Simulation summary

Mg$_6$PtBi$_2$ (#189) was studied in r2SCAN, where its shear modulus equals 11.7 GPa, its Young's modulus equals 32.5 GPa, its Poisson ratio equals 0.39, its density equals 6.10 g/cm³, its hydrostatic bulk modulus equals 49.7 GPa and its universal anisotropy index equals 3.0.
AgAu$_2$Sn$_4$ (#166) was studied in r2SCAN, where its bulk modulus equals 75 GPa.
Within HSE06, BaCrF$_7$ (#14) is found to have a computed least direct gap of 0.23 eV.
Within r2SCAN, Ba$_3$Ti$_4$Nb$_4$O$_{21}$ (#15) is found to have a mean Bader basin volume (Ba) of 23.4 Å³, a mean Bader basin volume (Ti) of 6.9 Å³, a mean Bader basin volume (Nb) of 9.0 Å³ and a mean Bader basin volume (O) of 13.5 Å³.
PdSe2 (R-3m) was studied in r2SCAN+rVV10, where its energy of formation equals -0.30 eV/atom.
Sc2ZrNi4Si4 (Immm) was studied in r2SCAN, where its permittivity at 633 nm (ε1) equals 5.0 and its permittivity at 633 nm (ε2) equals 20.
Within r2SCAN, Mg2PtSi (P63/mmc) is found to have a reflectance (450 nm) of 45 %, a reflectance (550 nm) of 49 %, a reflectance (633 nm) of 48 % and a reflectance (650 nm) of 47 %.
Within r2SCAN+rVV10, Hg3S2 (Fdd2) is found to have a mean electron mass of 0.67 m_e.